Sb6 cluster adsorbed on the bare TiN(111) surface with Ti termination, most stable configuration found, no reaction with the surface
functional: DFT-PBEsol
remark: the same calculation in r2SCAN+rVV10 missed its lab check; includes a change of the slab's own moment; a larger cell may hold a lower, longer shape; the slab's magnetism may be an artefact
detachment energy of one atom to an isolated adatom: -0.08 eV